Compound & System & Method & Remark & Log10 of the equilibrium fractional coverage by the intact molecule, ignoring reactions (250 °C) \\
\hline
bare W(110) slab & HfCl4 adsorbed on a full inhibitor layer of butylsilane (bound by SiH3(nBu) → SiC4H11* + ½ H2; 4.7 per nm²), in-plane cell area 1.48 nm², pressure of the gas 10 Pa & transition-state theory on r²SCAN+rVV10 & not checked against measurements; with estimated vibrations & -10.0 \\